Computed values

LaCuIn2 (Cmcm, orthorhombic); r2SCAN; electronic DOS in a window of about ±0.2 eV centered on the Fermi energy: 0.399 states/eV per atom
Nb8Au (I4/mmm, tetragonal), (100) face, 14.5-Å-thick slab; r²SCAN+SOC; electronic DOS in a window of about ±0.2 eV centered on the Fermi energy: 1.063 states/eV per atom
samaria (P-3m1, trigonal); PBEsol; electronic DOS in a window of about ±0.2 eV centered on the Fermi energy: 2.505 states/eV per atom; spin polarization near the Fermi level: 100 %; maximum atom-resolved spin moment: 4.932 Bohr magnetons
CaIn2Ga2 (I4/mmm, tetragonal), (100) face, 6.8-Å-thick slab; HSE06; electronic DOS in a window of about ±0.2 eV centered on the Fermi energy: 0.448 states/eV per atom
ScMoC2 (P63/mmc, hexagonal), (11-20) face, 7.8-Å-thick slab; LDA; electronic DOS in a window of about ±0.2 eV centered on the Fermi energy: 0.606 states/eV per atom
Y4Ir2Pd (R-3m, rhombohedral); rVV10; electronic DOS in a window of about ±0.2 eV centered on the Fermi energy: 0.510 states/eV per atom
SnGe7C2 (I-4m2, tetragonal), (100) face, 3.7-Å-thick slab; HSE06 (remark: doubtful); electronic DOS in a window of about ±0.2 eV centered on the Fermi energy: 0.203 states/eV per atom
MoB (I41/amd), (100) surface, 7.8 Å film; PBEsol; electronic DOS in a window of about ±0.2 eV centered on the Fermi energy: 0.702 states/eV per atom
Pd3Te2, (010) film, about 11 Å thick; HSE06; electronic DOS in a window of about ±0.2 eV centered on the Fermi energy: 0.466 states/eV per atom
Ni2HfGe2 (I4/mmm), (100) surface, 7.6 Å film; PBEsol; electronic DOS in a window of about ±0.2 eV centered on the Fermi energy: 0.919 states/eV per atom
SrCaAuAl (Amm2, orthorhombic), (010) face, 8.7-Å-thick slab; PBEsol; electronic DOS in a window of about ±0.2 eV centered on the Fermi energy: 0.846 states/eV per atom
CuZnBi (F-43m, cubic), (110) face, 8.7-Å-thick slab; BEEF-vdW; electronic DOS in a window of about ±0.2 eV centered on the Fermi energy: 0.166 states/eV per atom